Computed values

single aluminum adatom on the aluminum/rhodium-terminated (110) face of CsCl-structured RhAl, unreconstructed surface by RPBE (remark: not checked against measurements) -> ΔE_f^eff vs. stoichiometric bulk at 300 °C 0.79 eV
O vacancy near the interface of a-HfO2 on ML WSe2, at a depth of 5.0 Å in amorphous HfO2 from interface 2, 3-fold coordinated by Hf by HSE06+D3(BJ) (remark: one site in one model) -> total spin magnetisation in charge state 0 0.00 Bohr magnetons, shortest Hf-Hf distance across the vacancy in charge state 0 3.32 Å